Computed values

chromium(III) carbodiimide [R3̄c, rhombohedral], (101̄1) face
functional: r²SCAN
surface energy: 0.99 J/m²

Zn3RuO4 [I4/mmm], (213) surface
functional: r²SCAN
surface energy: 1.06 J/m²

K₂HgZnH₄ [I4̄2m, tetragonal], (101) face
functional: r²SCAN
surface energy: 0.11 J/m²

Fe₂AlB₂ MAB phase, (101) face
functional: r²SCAN
surface energy: 2.30 J/m²

Mg₂ZrB₄O₁₀ [Pc, monoclinic], (111) face
functional: r²SCAN
surface energy: 1.38 J/m²

PtZnSi [F4̄3m, cubic], (111) face
functional: r²SCAN
surface energy: 1.02 J/m²

Li₂YbMgS₃ [Pnma, orthorhombic], (101) face
functional: r²SCAN
surface energy: 0.89 J/m²

Zr₃Ta₂N₄ [P6₃/mmc, hexagonal], (101̄3) face
functional: GGA-PBEsol
surface energy: 2.39 J/m²

Hg₃Cd₄Te₆I₂ [P3m1, trigonal], (011̄1) face
functional: r²SCAN
remark: perhaps lowered by a distortion
surface energy: 0.21 J/m²

alpha-P3N5 [C2/c], (100) surface
functional: r²SCAN
surface energy: 0.92 J/m²

strontium zirconium oxide [R3̄c, rhombohedral], (011̄5) face
functional: r²SCAN
remark: perhaps lowered by a distortion
surface energy: 1.37 J/m²

MoSi [P4/nmm, tetragonal], (103) face
functional: r²SCAN
surface energy: 2.60 J/m²

ZrTiMn₄ [R3m, rhombohedral], (022̄1) face
functional: r²SCAN
surface energy: 1.90 J/m²

K₂AgMg₄Ga₄NOF₂₄ [Pm, monoclinic], (011) face
functional: r²SCAN
remark: may be polar
surface energy: 0.60 J/m²

LiGaSn2P4 [I-4], (100) surface
functional: r²SCAN
surface energy: 0.83 J/m²

Sc₂MnCo₃ [P6₃/mmc, hexagonal], (112̄2) face
functional: r²SCAN+rVV10
surface energy: 2.21 J/m²

SrLa3Y3HfO12 [P1], (1-12) surface
functional: r²SCAN
surface energy: 1.24 J/m²

half-Heusler ScNiSb, (111) face, NM calculation
functional: r²SCAN
remark: may be polar
surface energy: 1.75 J/m²

FeNi₂Pt₂ [P4/m, tetragonal], (211) face
functional: r²SCAN
surface energy: 1.85 J/m²

LiCdBi [P63mc], (21-30) surface
functional: r²SCAN+D4
surface energy: 0.42 J/m²

ZrNb3Fe6Ga2 [P3m1], (10-12) surface
functional: r²SCAN
surface energy: 2.50 J/m²

Ni₃Pd₅Ag [I4mm, tetragonal], (109) face
functional: GGA-PBEsol
surface energy: 1.72 J/m²

Ti3W2B4C3 [P-6m2], (20-25) surface
functional: r²SCAN
surface energy: 3.23 J/m²

Re3Co [Pm-3n], (211) surface, no spin
functional: GGA-PBEsol
surface energy: 3.19 J/m²